Calculated properties

We ran PBEsol on monoclinic ordered AgGaS1.5Te0.5 [C2] (+1.5% (001) biaxial strain) and found that its lowest Γ-point phonon frequency excluding acoustic modes (imaginary reported as negative) is 29.39 cm^-1. When monoclinic LaHS2 [P21/m] (uniaxially strained by -3% along [100]) is calculated with HSE06, the lowest Γ-point phonon frequency excluding acoustic modes (imaginary reported as negative) is 68.40 cm^-1. We ran r²SCAN on hexagonal KHBr2 [P63/mmc] and found that its computed energy gap is 5.24 eV. When tetragonal GaAl2P3 [I-4m2] (-2% (001) biaxial strain) is calculated with r²SCAN, the V/N is 20.0 Å^3/atom.